Formula  Symmetry  System  Method  Remark  Result
aqueous reaction Si(CH3)3-CH3 + H2O (Si–C cleavage, low-k organosilicate cluster model)  -  3 further explicit waters, in pure water, dissociative path  PBE0-D3(BJ)/SMD//B3LYP-D4  this method missed its lab check  ΔG‡ at 25 °C (maximum rise in G from the reactants or any prior minimum) 213.5 kJ/mol; log10 of the reaction rate per bond in 1/s from the Eyring equation for pure water at 25 °C -24.6
a-Al2O3 with a surface OH coverage of 7.2 per nm²  -  reaction O-H* + MoO2Cl2 → O-MoO2Cl* + HCl at a full inhibitor layer of hexamethyldisilazane (bound by SiMe3(NHSiMe3) + H* → SiC3H9* + SiC3H11N; 2.7 per nm²), less one molecule per cell,, 1.11 nm² cell  r²SCAN+rVV10  one patch of a glass that a learned potential made; the slab has a lower form  H–Cl distance between the reacting atoms in the transition state 1.43 Å; Mo–O distance between the reacting atoms in the transition state 1.93 Å; O–H distance between the reacting atoms in the transition state 1.38 Å; Mo–Cl distance between the reacting atoms in the transition state 2.85 Å
gaseous TiCl(NMe2)2  -  name: chlorobis(dimethylamido)titanium  PBE0-D3(BJ)//ωB97X-D3(BJ)  not checked against measurements; a ground state's spin is unsure  adiabatic electron affinity 0.58 eV; vertical detachment energy (VDE) of the anion 1.00 eV
amorphous oxide of In and Ga in the atomic ratio 1:1  -  In atom (bonded to 6 O at 2.17 to 2.30 Å), defect-free, quenched sample 2  r²SCAN with semicore states  such values missed their lab check, which had only other elements; a learned potential made the glass  C_Q (e²qQ/h) of ¹¹⁵In 215 MHz
cubic molybdenum  #229  Cu_Mo  RPBE on r²SCAN geometries  not checked against measurements  dissolution energy of Cu, referenced to bulk Cu 1.05 eV
SiN adsorbed on Si-terminated t-WSi2(112)  -  -  rev-vdW-DF2  the surface itself rearranges  q_Bader(ads) -1.42 e; work function change upon adsorption at one adsorbate per 1.24 nm² 0.04 eV; largest harmonic frequency of the adsorbed species 650 cm-1
bare Cu(111) substrate  -  ordered monolayer of the alcohol C4H10O (R-OH → RO* + ½ H2, R = butyl), 4.55 molecules per nm², 1 per cell  rev-vdW-DF2  not checked against measurements  energy change per molecule on reaction of the gas with the uncoated surface (negative if energy is released) -0.48 eV; area-normalized reaction energy with respect to the uncoated substrate and the vapor (negative values favorable) -2.2 eV/nm²; surface work function prior to functionalisation 5.06 eV
cubic magnesia  #225  Cr_Mg, in its lowest form at each charge  hybrid DFT (HSE06)  not checked against measurements  (1+/0) charge transition level above the VBM 4.48 eV; pressure derivative of the (+1/0) level position above the valence-band maximum 25 meV/GPa; pressure coefficient of the (+1/0) transition level relative to the conduction band, as depth below the CBM 40 meV/GPa
Si-doped, O-deficient polar orthorhombic Pca2_1 HfO2 with Si on 3.12% of cation sites and uncompensated vacancies on 3.12% of O sites  -  stress-free, one quasi-random Hf31SiO62 cell, single domain, axis 1 the long one and 3 along the polarization as counted from fluorite  DFT (PBEsol)  not checked against measurements  stiffness matrix element C44 89 GPa; stiffness matrix element C55 86 GPa; stiffness matrix element C66 123 GPa
gas-phase reaction TaCl4(OMe) → TaCl3(OMe) + Cl  -  -  a collision-limit estimate on CCSD(T)//PBE0-D3(BJ)  not checked against measurements  log10 of an upper bound on the high-pressure rate constant in s⁻¹ at 200 °C -24.2; log10 of an upper bound on the high-pressure rate constant in s⁻¹ at 300 °C -17.0; log10 of an upper bound on the high-pressure rate constant in s⁻¹ at 400 °C -11.9
two-atom system of uncharged Ti and Re in free space  -  lowest electronic state found, relative to the separate atoms  scalar-relativistic ωB97M-V  not checked against measurements  interaction energy at a separation of 0.7 Å 653.7 eV; interaction energy at a separation of 0.8 Å 372.2 eV; interaction energy at a separation of 0.9 Å 215.4 eV
the product complex of the gas-phase ligand exchange HfF4 + AlH3 → HfHF3 + AlH2F  -  singlet  r²SCAN-D4//ωB97X-D3(BJ)  not checked against measurements  298 K enthalpy referenced to the isolated reactants -118.0 kJ/mol
free-standing wurtzite (P6_3mc) ZnO(0001) slab with 4 cation layers  -  2×2 cell, with 2 × (F⁻ added on the positive face and H⁺ added on the negative face) per 36 Å² cell  one-shot HSE06 on r²SCAN+rVV10 orbitals and geometries  not checked against measurements; sensitive to the arrangement of H; the k-mesh can miss a band edge  ionisation potential at the positive polar surface 7.91 eV; IE of the P⁻ face 6.04 eV; E_vac − E_CBM at the positive polar face 4.93 eV; EA of the negatively polarized surface 3.06 eV; calculated bandgap (counting any surface states) 3.0 eV
gaseous ZrCl2(OMe)  -  name: dichloro(methoxo)zirconium  binary-encounter-Bethe (BEB) theory on Hartree-Fock orbitals with an ωB97M-V threshold  not checked against measurements; Hartree-Fock's electronic state may differ from DFT's  maximum total electron-impact ionization cross section 14.5 Å²; E(σ_max) for electron-impact ionization 74 eV
gaseous NiF(acac)⁺  -  doublet, cation of: (acetylacetonato)fluoronickel  ωB97X-D3(BJ)  a ground state's spin is unsure  zero-point energy 3.085 eV
gaseous CH2FCCH2  -  -  ωB97M-V//ωB97X-D3(BJ)  not checked against measurements  adiabatic electron affinity (anion is a weakly bound complex of fragments) 2.16 eV
aqueous [Cu(H2O)6]³⁺  -  octahedral, triplet  B3LYP-D4/C-PCM with no outer waters  -  highest ν_harm 3742 cm-1
hydrogen-terminated silicon (100)-(2×1) with singly capped dimer atoms, modified by adding 2.5 × 10¹⁴ cm⁻² of HCl  -  recoil ejection of H from the surface, kick along the outward normal to the H atom, which has 1 H-Si bond to the surface and lies 0.32 Å below the highest atom, 1.18 nm² cell at 0 K  DFT (r2SCAN)  Bader's method divides the host's own bonds unreliably  mean Bader charge ⟨q_Si⟩ of its bonding partners before the recoil 1.83 e
gas-phase dissociative electron attachment e⁻ + SnMe2(OMe) → SnMe2 + OCH3⁻  -  -  r²SCAN-D4//ωB97X-D3(BJ)  not checked against measurements  thermochemical threshold at 0 K 0.87 eV
tetragonal dititanium nitride  #136  vacancy-mediated migration of Mo, on Ti's site, paired with a vacancy of Ti, rich limits set by the pure elements or spontaneous vacancies, ignoring other compounds  RPBE on r²SCAN geometries  the same calculation in r2SCAN missed its lab check; diffusion in real samples may be far faster  diffusion activation energy at the equilibrium vacancy concentration under Ti-rich conditions 6.31 eV; diffusion activation energy at the equilibrium vacancy concentration under N-rich conditions 4.53 eV
third transition state in the aqueous cleavage of the Si-O bond of SiF3-OSiH3 (a cluster model of SiO2) by water (helped by HF)  -  3 further explicit waters, etchant at 1 mol/L, associative path; at this point: 2 H transfers  B3LYP-D4/C-PCM  -  interatomic distance r(Si-O) for the bond to the departing group 1.816 Å; abs(ν_imag) 388 cm-1
SiH2Cl2 adsorbed on hydroxylated hexagonal La2O3(0001), with 10.0 OH per nm²  -  coverage 0.83 per nm², intact  ωB97M-V//r²SCAN+rVV10  not checked against measurements; partly dissociated, with a bond stretched by over 18%; one of several forms of this termination; the surface is metastable, as it has a lower form; at best metastable, as a reacted form is lower in r2SCAN+rVV10; a bond of the surface opens  binding energy to the surface (negative if bound) -2.00 eV
half-Heusler MgPtSb  F-43m  -  RPBE  not checked against measurements  specific Sharvin conductance, (001) plane 0.609 ×10¹⁵ S/m²; specific Sharvin conductance, (110) plane 0.597 ×10¹⁵ S/m²; specific Sharvin conductance, (111) plane 0.623 ×10¹⁵ S/m²; orientation-averaged ballistic conductance per unit area 0.610 ×10¹⁵ S/m²
substitutional F on the O site in amorphous In-Ga-O (In:Ga = 1:2)  -  charge +1, as a fluoride ion, with F bonded to Ga at 1.98 Å, Ga at 2.01 Å, Ga at 2.32 Å  DFT (r2SCAN)  a learned potential made the glass  harmonic wavenumber of the highest localised defect vibration (host immobilised) 386 cm-1; net atomic charge of that F from Bader analysis -0.80 e